Calculated properties

According to DFT-r2SCAN, fluorine trapped by the carbon vacancy in MoC [P-6m2] (remark: not checked against measurements) has a log10 of the vacancy concentration per host atom required to trap 50% of the F at 100 °C of -65.9, a log10 of the vacancy concentration per host atom required to trap 50% of the F at 400 °C of -36.5 and a log10 of the vacancy concentration per host atom required to trap 50% of the F at 800 °C of -22.8.